Computed values

| Compound | Theory | Remark | Result |
|---|---|---|---|
| a-Ge29Sb5Te59Se7 | r2SCAN with HSE06's shift | a learned potential made the glass | n (λ = 1550 nm) 4.536 |
| amorphous 52ZrO2-33BaO-15HfO2 (mol%) | r2SCAN with HSE06's shift | a learned potential made the glass | calculated Tauc optical gap 5.24 eV; n (λ = 633 nm) 2.008 |
| amorphous Hf76Mg24 oxide | r2SCAN+rVV10 | a learned potential made the glass | mass density (ρ) 8.373 g/cm^3; E-modulus 142 GPa; average coordination number of the cations 6.00; bond length averaged over all bonds 2.086 Å; formation energy per atom -3.58 eV atom⁻¹ |
| amorphous 71SnO2-29HfO2 (mol%) | r2SCAN+rVV10 | a learned potential made the glass | mass density (ρ) 7.340 g/cm^3; E-modulus 123 GPa; average coordination number of the cations 6.09; bond length averaged over all bonds 2.080 Å; formation energy per atom -2.30 eV atom⁻¹ |
| amorphous Si68Al25Y7 oxide | r2SCAN | a learned potential made the glass | formation energy per atom -3.006 eV atom⁻¹ |
| amorphous 50.3SnO2-16.2In2O3-29.9ZnO-3.6Ga2O3 (mol%) | r2SCAN+rVV10 | a learned potential made the glass | mass density (ρ) 6.434 g/cm^3; E-modulus 112 GPa; average coordination number of the cations 5.40; bond length averaged over all bonds 2.071 Å; formation energy per atom -1.75 eV atom⁻¹ |
| a-Hf0.72Sr0.28O1.067N0.436 | r2SCAN with HSE06's shift | a learned potential made the glass | calculated Tauc optical gap 3.45 eV; n (λ = 633 nm) 2.159 |
| amorphous 94.7HfO2-5.3Al2O3 (mol%) | r2SCAN+rVV10 | a learned potential made the glass | mass density (ρ) 8.974 g/cm^3; E-modulus 149 GPa; average coordination number of the cations 6.26; bond length averaged over all bonds 2.085 Å; formation energy per atom -3.68 eV atom⁻¹ |
| amorphous Zn66Ga17Ge17 oxide | r2SCAN+rVV10 | a learned potential made the glass | mass density (ρ) 5.332 g/cm^3; E-modulus 91.0 GPa; average coordination number of the cations 4.31; bond length averaged over all bonds 1.937 Å; formation energy per atom -1.69 eV atom⁻¹ |
| amorphous 26.6In2O3-30.4SnO2-27.8GeO2-15.2ZnO (mol%) | r2SCAN | a learned potential made the glass | static relative permittivity 13.2 |
| a-Al0.44Hf0.24Sc0.21Y0.11O0.986N0.423 | r2SCAN+rVV10 | a learned potential made the glass | mass density (ρ) 5.349 g/cm^3; E-modulus 139 GPa; average coordination number of the cations 5.15; bond length averaged over all bonds 2.047 Å; formation energy per atom -2.89 eV atom⁻¹ |
| amorphous 58HfO2-30GeO2-12SiO2 (mol%) | r2SCAN+rVV10 | a learned potential made the glass | mass density (ρ) 6.755 g/cm^3; E-modulus 105 GPa; average coordination number of the cations 5.38; bond length averaged over all bonds 1.984 Å; formation energy per atom -3.01 eV atom⁻¹ |
| amorphous Ga56In22Si12W10 oxide | r2SCAN+rVV10 | a learned potential made the glass | mass density (ρ) 5.427 g/cm^3; E-modulus 96.7 GPa; average coordination number of the cations 4.84; bond length averaged over all bonds 1.929 Å; formation energy per atom -2.12 eV atom⁻¹ |
| a-Si0.79Zr0.21O0.332N1.112 | r2SCAN with HSE06's shift | a learned potential made the glass | calculated Tauc optical gap 3.63 eV; n (λ = 633 nm) 2.118 |
| amorphous 78.6La2O3-21.4SrO (mol%) | r2SCAN+rVV10 | a learned potential made the glass | mass density (ρ) 5.847 g/cm^3; E-modulus 67.0 GPa; average coordination number of the cations 5.97; bond length averaged over all bonds 2.439 Å; formation energy per atom -3.55 eV atom⁻¹ |
| a-As24Ge24S44.2Se7.8 | a learned potential | - | mass density (ρ) 3.345 g/cm^3; atom density 36.14 atoms/nm³; mean coordination number ⟨r⟩ 2.714 |